Compound	Symmetry	Method	Result
trirutile lithium hexafluorogermanate	-	r²SCAN	density 3.64 g/cm^3; energy relative to the most stable decomposition products -73 meV/atom; cohesive energy per atom 4.31 eV atom⁻¹
O<sub>12</sub>P<sub>3</sub>RbTe<sub>2</sub>	R-3c	r²SCAN	density 3.54 g/cm^3; energy relative to the most stable decomposition products 53 meV/atom; cohesive energy per atom 4.64 eV atom⁻¹
CuLiPt<sub>2</sub>	P-6m2	r²SCAN	density 13.99 g/cm^3; cohesive energy per atom 4.60 eV atom⁻¹; electronic DOS g(E<sub>F</sub>) 0.34 per eV per atom
Tl2AgCuS2	P21/c	r²SCAN	magnetic moment per atom 0.00 μB/atom